| Crystal | Method | Remark | Reaction energy (each species adsorbed separately) [eV] |
|---|---|---|---|
| CH$_2$CHCH$_2$* → CH$_2$CHCH* + H* step on the (101) face of Al/Cu-terminated θ-CuAl$_2$ | optB88-vdW//rev-vdW-DF2 | not checked against measurements; the surface itself rearranges | 0.21 |